Computed values

According to ωB97X-D3(BJ), the gas-phase addition reaction of OsO4 with SiH2Cl2 giving OsO3(SiH2ClO)Cl has a Hirshfeld charge q_Os in reactant 1 of 0.97 e, a r(Si-Cl) for the reacting bond of reactant 2 of 2.04 angstrom, a Mayer bond order in reactant 2 of the Si–Cl bond involved in the reaction of 1.18 and a Hirshfeld charge of the silicon atom in the second reactant of 0.35 e. At the PBEsol on rescaled r2SCAN geometries level, an added fluorine atom in amorphous W36Si14N50 (in one cell, at the highest saddle of the easiest endless path, with nearby atoms W 2.11, N 2.20, N 2.25, W 2.29, N 2.30, W 2.48 Å away, without zero-point energy) (remark: not checked against measurements; the glass itself settled at a site, which makes this unsure; a most stable site has a host atom moved to another place, and a lower one may have been missed; an unconverged hop may be higher; for H in metallic glasses such barriers are mostly above the measured ones; a learned potential made the glass) shows a diffusion energy barrier of 3.35 eV. At the r2SCAN+rVV10 level, a surface O atom (bonded to 2 Si, and to Hf of the adsorbate; 0.5 Å below the adsorbate-free surface's top heavy atom) beside intact adsorbed Hf(NEtMe)4 on a-SiO2 (4.1 F/nm²) (coverage 0.69 × 10¹⁴ cm⁻²) (remark: one small patch, and a learned potential made the glass; the surface is metastable, as it has a lower form) shows a shortest O–Si bond length of 1.61 angstrom, a largest bond length d(O–Si) of 1.81 angstrom and an O(surface)-Hf(adsorbate) bond distance of 2.26 angstrom. At the rev-vdW-DF2 level, the band of the Hf-N stretch of NH bonded to Al and Hf (mixed with the Hf-N stretch of NH2 bonded to Hf; one mode per cell) at the reacting site before the step N-H* + N-Hf(NH2)3* → (N)2Hf(NH2)2* + NH3 (earlier: HfCl4 binds at N-H and loses Cl as HCl, then NH3 replaces the grafted group's Cl with NH2, releasing HCl (three times)) on (NH2 + H)/AlN(10-10) at full coverage (one NH2 atop each surface Al, one H atop each surface N) (cell covering 0.9 square nanometres) shows a bond length averaged over the stretching bonds of 2.049 angstrom. According to TASK, interstitial hydrogen near the interface of a HfO2 layer on Ga-terminated GaAs(001) (2.5 Å into the GaAs from interface 2, the lower cation-terminated (001) face of GaAs against HfO2, bonded to 1 As at charge +1, bonded to 1 Ga at charge -1) (remark: one site in one model; the same calculation in HSE06 missed its lab check) has an E_t − E_v (+1/-1), GaAs of 0.64 eV. At the r2SCAN level, a Zn atom (bonded to 4 O; 3.52 Å from the defect) at an O vacancy holding two H (charge 0; as two H on metals; the missing O was bonded to 1 In, 1 Ga and 2 Zn; nearest metals In at 2.1 Å, Zn at 2.1 Å, Zn at 2.1 Å, Ga at 2.5 Å and Zn at 3.4 Å) in amorphous In-Ga-Zn oxide (In:Ga:Zn = 1:1:2) (remark: such values missed their lab check; a learned potential made the glass; the sign means little, as η is near 1) shows a ⁶⁷Zn NMR quadrupolar coupling parameter C_Q of -18.6 MHz and a quadrupolar asymmetry parameter η_Q of 0.93. According to r2SCAN+rVV10, the bare Ag(111) surface with adsorbed ethanethiol (molecularly adsorbed at 0.87 per nm²) has a surface deformation energy of 0.02 eV, an adsorbate preparation energy of 0.03 eV, an interaction energy of the deformed adsorbate and surface of -0.77 eV and a nonlocal dispersion contribution to the adsorption energy of -0.33 eV. At the PBEsol level, C diffusion along the coincidence interface of Rh(111) with TiN(001) (16:11 lattice match, 4.3° rotation, strains of 2.4% and -0.8% in TiN) (remark: the same calculation in r2SCAN missed its lab check; an idealized interface) shows an E_a along [-101], with any defect formation energy included of 1.59 eV, an E_a along [1-21], with any defect formation energy included of 1.59 eV, an activation energy in the easiest direction minus the bulk value of -0.23 eV and an effective boundary activation energy with segregation, Q_gb + E_seg, minus the bulk activation energy (lowest-Q direction) of -1.08 eV. According to PBEsol, interfacial In in the Mo(110)/Si3N4(0001) coincidence interface (beta polymorph of Si3N4) (area per solute 1.05 nm², supercell with 15:2 surface cells, rotation angle 19.5°, in-plane strains in Si3N4 of 3.6% and 1.5%) (remark: not checked against measurements; an idealized interface, with no sites tried inside the Si3N4) has an energy change on moving the solute from a substitutional site in bulk Mo to the most stable segregation site of -1.05 eV. At the DD-r2SCAN level, calcium substituting for gallium paired with magnesium substituting for gallium in beta-Ga2O3 in #12 (charge-state-specific ground-state geometry) (remark: the pair may not be bound; not checked against measurements) shows a charge-state -2 relaxation volume, Fermi level pinned to the valence band edge of 16.3 Å³, a relaxation volume of the defect with charge -2, electron chemical potential at the CBM of 1.9 Å³, a strain derivative of the defect formation energy, dE_f/dε, for biaxial tension in the (001) plane, q = -2, E_F at the VBM of -334 meV/% and a first derivative of the defect formation energy with respect to tensile strain, [100] uniaxial stress, q = -2, Fermi level pinned at the top of the valence band of -72 meV/%. At the r2SCAN+rVV10 level, γ-InSe (R3m) with Si on 3.12% of the In sites (5.3×10²⁰ cm⁻³) (bulk layered crystal, periodic array of neutral dopants, site beside 3 Se and 1 In (in its layer's upper half, along z), at the undoped r2SCAN+rVV10 lattice, site symmetry 3m) (remark: not checked against measurements; another form is close in energy, and other methods may prefer it; rough, as the carriers share unlike valleys) shows an average relative change in lattice parameter for an unconstrained cell of -0.143 %, a Δc/c upon cell relaxation of -0.313 %, an in-plane lattice strain (⊥ c) on relaxing the cell of -0.059 %, a (Δa/a)/N_dopant of -2.70 Å³ and a calculated shift in band-gap energy when only the dopants' lattice strain is included of -0.008 eV. At the r2SCAN+rVV10 level, a shorted capacitor of tetragonal (P4mm) BaTiO3 (001) between Pt(001) electrodes (25 cation planes thick, ending in BaO, fcc Pt strained to fit the film, abrupt single-domain model, planes counted from the interface that the polarization points away from) (remark: not checked against measurements) shows an out-of-plane polar offset Δz(cation–anion) at cation plane 1 of 0.34 angstrom, an out-of-plane polar offset Δz(cation–anion) at cation plane 2 of 0.12 angstrom, an out-of-plane polar offset Δz(cation–anion) at cation plane 3 of 0.16 angstrom, an out-of-plane polar offset Δz(cation–anion) at cation plane 4 of 0.15 angstrom, an out-of-plane polar offset Δz(cation–anion) at cation plane 5 of 0.15 angstrom and an out-of-plane polar offset Δz(cation–anion) at cation plane 6 of 0.16 angstrom. According to one-shot HSE06 on r2SCAN+rVV10 orbitals and geometries, a freestanding (110)-oriented rutile TiO2 (P42/mnm) film 6 cation layers thick (2x1 cell, bare film, Zr-doped at 1 Ti sites, cell area 38 Å², dopants at the surface cation sites) (remark: not checked against measurements; the k-mesh can miss a band edge) has an E_vac − E_VBM at the surface closest to the dopants of 8.01 eV and an ionization energy I of the face farther from the dopants of 8.34 eV. At the HSE06 level, a substitutional gold impurity paired with a native silicon interstitial in diamond cubic Si (total magnetic moment 1 μB for q = 0 and 0 μB for q = -1, metastable configuration at q = 0) (remark: it has rearranged away from the named sites; one charge is never the lowest (negative U); other motions may carry the capture; the carrier changes its orbital on the way; one vibration describes it poorly; such barriers missed their lab check, and real ones can be far lower) shows a Marcus activation energy for hole capture by the defect in charge state -1 of 0.05 eV. At the r2SCAN ΔSCF on r2SCAN+rVV10 geometries level, a surface Hf atom (bonded to 6 O, and to N of the adsorbate; 0.9 Å below the adsorbate-free surface's top heavy atom) beside the adsorbed product of the step SiH2(NEt2)2 → SiH2(NEt2)* + NEt2* on clean monoclinic HfO2(-111) slab (coverage 0.76 × 10¹⁴ cm⁻²) (remark: its lab check passed, but had no case like this; the product may have lower forms; less sure for a transition metal in a compound) shows a Hf 4f7/2 binding energy shift relative to the substrate peak of 0.31 eV, an initial-state Hf 4f7/2 chemical shift referenced to the substrate signal of 0.32 eV and a core-hole screening contribution to the Hf 4f7/2 BE shift relative to the substrate signal of -0.01 eV. According to HSE06 on r2SCAN geometries, an O atom (bonded to 1 In and 3 Zn; 2.92 Å from the defect) at an O vacancy holding two H (charge 0; as two H on metals; the missing O was bonded to 2 In, 1 Ga and 1 Zn; nearest metals Zn at 2.1 Å, In at 2.2 Å, Ga at 2.3 Å, In at 2.4 Å and In at 3.3 Å) in amorphous multicomponent oxide with In, Ga and Zn cations in a mole ratio of 1:2:1 (remark: such values missed their lab check; a learned potential made the glass) has a ¹⁷O NMR quadrupolar coupling parameter C_Q of -2.00 MHz. According to rev-vdW-DF2//r2SCAN+rVV10, clean 4H-SiC(11-20) after uptake of 0.9 HCl/nm² (simulation cell with a 1.07 nm² cross-section parallel to the surface) (remark: r2SCAN+rVV10 missed its lab check on level shifts) has a change in vacuum level on surface modification, aligned to the potential in the slab interior of 0.06 eV. At the r2SCAN level, interstitial Na in Mo3Si in Pm-3n (remark: not checked against measurements) shows a solution energy of Na relative to bulk Na of 9.62 eV. At the r2SCAN with HSE06 band edges level, iron substituting for indium in ordered In0.25Al0.75P in #215 (ordered alloy, under the most favorable growth conditions for the defect, Δμ_Fe = -0.14 eV and Δμ_In = 0 eV relative to the elemental phases) (remark: not converged with the cell's size; not checked against measurements) shows a ΔE_f(q = +1) with the Fermi energy at the VBM of 1.47 eV. At the LAK on r2SCAN geometries level, an O atom (bonded to 3 Ga at 1.82 to 1.93 Å) (the lower in coupling of 2 such) in amorphous gallium-zinc oxide (5:1 Ga:Zn) (non-defective cell, melt-quench realization 3) (remark: such values missed their lab check; a learned potential made the glass; the sign means little, as η is near 1) shows a ¹⁷O NMR quadrupolar coupling parameter C_Q of 4.21 MHz. At the PBEsol + Kubo-Greenwood level, In randomly substituted for Ir in Ir in #225 (mean over directions with stationary atoms, 2.9 defects for every 100 sites of the host lattice) shows a residual resistivity ρ_0 of 12.1 uOhm cm and a specific residual resistivity of the defects ρ_0/c of 4.2 μΩ cm per % of sites. At the HSE06 level, an O atom (bonded to 2 Si at 1.64 Å with an angle of 123°; 2.6 Å from the defect's centre; 1.7 Å into the amorphous SiO2 from the interface at the C face (000-1) of 4H-SiC) at an O vacancy (charge 0; 4.3 Å into the amorphous SiO2 from the interface at the C face (000-1) of 4H-SiC) in a stack of SiO2/4H-SiC structure with polar interfaces (remark: one small model of the interface) shows a ground-state O partial charge from intrinsic atomic orbitals of -0.89 e. At the RPBE on r2SCAN geometries level, Si on V's site in V2N in P-31m (remark: not checked against measurements) shows a dissolution energy of Si with elemental bulk Si and V as reference states of 2.47 eV. At the rev-vdW-DF2 level, the transition state for P diffusion into Si-terminated PtSi(011) (b < a < c convention, P at 1.3 atoms/nm², between its ground-state site within 2.37 Å and that between 2.37 and 4.73 Å deep) (remark: the saddle leads to a state with a displaced host atom) shows a maximum relaxation distance of any host atom of 1.07 angstrom and a host-lattice strain energy of 4.48 eV. At the PBEsol level, O diffusion along the coincidence interface of Mo(110) with Si-terminated 3C-SiC(111) (6:5 lattice match, 19.5° rotation, strains of 2.3% and 0.2% in SiC) (remark: the same calculation in r2SCAN missed its lab check; an idealized interface) shows an E_m(O_i) along [-111] of 1.51 eV and an E_m(O_i) along [1-12] of 1.77 eV. At the r2SCAN level, a Zn atom (bonded to 5 O; 3.90 Å from the defect) at an O vacancy holding one H (charge +1; as H on metal; the missing O was bonded to 1 In, 2 Ga and 1 Zn; nearest metals Ga at 1.8 Å, Zn at 2.1 Å, Ga at 2.3 Å, In at 2.4 Å and Ga at 3.5 Å) in amorphous In-Ga-Zn oxide (In:Ga:Zn = 1:4:1) (remark: not checked against measurements; a learned potential made the glass; without the cell's charged background, about 0.2 eV higher per unit of positive charge; with the core hole its sign may differ) shows an initial-state contribution to the Zn 1s binding energy shift from the average over Zn atoms in the defect-free film of -0.14 eV and an initial-state contribution to the Zn 1s binding energy shift, referenced to the same atom with no defect present of 0.07 eV. According to r2SCAN ΔSCF, an O atom (of a hydroxyl; neighbours Ga at 1.94 Å (which has 5 O), In at 2.26 Å (4 O), In at 2.50 Å (6 O); H at 0.983 Å; 0.98 Å from the defect) at interstitial H (charge -1; as a hydroxyl; nearest metals Ga at 2.5 Å, In at 2.7 Å, In at 2.8 Å, In at 3.0 Å and In at 3.1 Å) in amorphous indium-gallium oxide (2:1 In:Ga) (remark: a learned potential made the glass; it may ionize in a larger cell; metals trap two of the electrons, and in HSE06 such forms are almost never as stable as charge +1; includes a lasting rearrangement of the glass; without the cell's charged background, about 0.2 eV higher per unit of positive charge) has a core-electron binding energy shift ΔCEBE of O 1s from the O mean in the defect-free film of 0.80 eV. According to r2SCAN+rVV10, a Bi adatom on bare GaAs(110) (remark: this method missed its lab check on barriers) has a hopping diffusion barrier E_hop along the lowest-barrier direction of 0.392 eV and a ΔE_hop, second easiest direction of 1.221 eV. According to TASK, near-interface V_O, amorphous Al2O3 on 1L WSe2 (distance to interface 1 = 4.8 Å, in a-Al2O3, Al coordination number 3) (remark: one site in one model; includes a wider rearrangement of the stack; a lower structure may be missing; the same calculation in HSE06 missed its lab check) has an effective correlation energy U_eff at charge state +1 of -1.28 eV. According to HSE06 on r2SCAN geometries, an O atom (bonded to 1 Ga and 3 Zn; 3.34 Å from the defect) at an O vacancy (charge +2; the missing O was bonded to 2 Ga and 2 Zn; nearest metals Zn at 2.1 Å, Ga at 2.5 Å, Zn at 2.5 Å, Ga at 3.3 Å and Ga at 3.3 Å) in amorphous multicomponent oxide with In, Ga and Zn cations in a mole ratio of 1:3:6 (remark: such values missed their lab check; a learned potential made the glass; includes a lasting rearrangement of the glass) has a ¹⁷O NMR quadrupolar coupling parameter C_Q of -2.28 MHz. According to ωB97M-V//r2SCAN+rVV10, InMe3 adsorbed on bare amorphous Al2O3 (molecularly adsorbed at 0.90 per nm²) (remark: not checked against measurements; partly dissociated, with a bond stretched by over 18%; one small patch, and a learned potential made the glass; at best metastable, as a reacted form is lower in r2SCAN+rVV10) has a binding energy to the surface (negative if bound) of -1.73 eV. At the RPBE//r2SCAN+rVV10 level, the reaction Al(NH2)* + 2 F* → AlF2(NH2)(g) at the added Al atom (originally bonded to 5 F) on α-AlF3(01-12) with one extra AlF3 formula unit (simulation cell with a 1.92 nm² cross-section parallel to the surface) (remark: not checked against measurements) shows an E_des of the etch product of 2.26 eV.